Calculated properties

formula; space group; case; theory; remark; E_f [eV]
CaMg5Y4; P4/mmm, no. 123; neutral Va_{Y} (8-fold site), 40-atom cell, from the pure elements; LDA; doubtful: it includes the strain energy of another functional's geometry; 1.79